First-principles data

SnPb2SeTe2(10-10) surface (space group No. 164), 7.8-Å-thick slab by HSE06 -> electron affinity 3.97 eV
rhombohedral cesium germanium tribromide(11-20) surface (space group No. 160), 12.0-Å-thick slab by PBE0@PBE -> electron affinity 2.83 eV
ordered W0.6Mo0.4 (space group No. 12) by LDA -> density of states within about 0.2 eV of the Fermi level 0.551 states/eV per atom
CdZnSeTe (space group P3m1), (11-20) surface, 6.5 Å film by PBE+D3(BJ) (remark: doubtful: it includes the strain energy of another functional's geometry) -> surface energy 0.41 J/m2